Simulation summary

When the (11-20) surface of Na3LiS4 (P-6m2) (6.5 Å film) is calculated with PBEsol, the surface energy per unit area is 0.39 J/m².
When a (100) slab of HfTiO₄ (#4) (film 14.6 angstroms in thickness) is calculated with PET-OMat-S (machine-learned potential), the surface energy per unit area is 1.22 J/m².
When a (112̄0) slab of AgCuAl (#156) (film 4.2 angstroms in thickness) is calculated with MACE-MPA-0 (machine-learned potential), the surface energy per unit area is 0.97 J/m².
When a (010) slab of NbW (#65) (film 9.0 angstroms in thickness) is calculated with r²SCAN (remark: doubtful: it includes the strain energy of another functional's geometry), the surface energy per unit area is 2.71 J/m².
When the (001) surface of KI (Fm-3m) (18.0 Å film) is calculated with PBEsol (remark: doubtful: it includes the strain energy of another functional's geometry), the surface energy per unit area is 0.10 J/m². In experiments on it, the surface energy is 0.139 J/m² ((001) face, extrapolated to 0 K, cleavage or contact angle).
We ran MACE-MPA-0 (machine-learned potential) on a (0001) slab of CaSnO₃ (#148) (film 15.2 angstroms in thickness) and found that its surface energy per unit area is 0.88 J/m².
We ran PBEsol on a (110) slab of FePt₂Ni (#47) (film 6.5 angstroms in thickness) and found that its surface energy per unit area is 2.03 J/m².
When a (112̄0) slab of In₃Al₂P₂As₃ (#160) (film 4.1 angstroms in thickness) is calculated with SevenNet-l3i5+D3(BJ) (machine-learned potential), the surface energy per unit area is 0.70 J/m².